Computed values

r2SCAN run on Mg3Au4Al (space group P4/mmm) finished: ΔHf = -0.55 eV atom⁻¹
r2SCAN+U run on K2PbPuCl8 (space group P2/m) finished: ΔHf = -1.92 eV atom⁻¹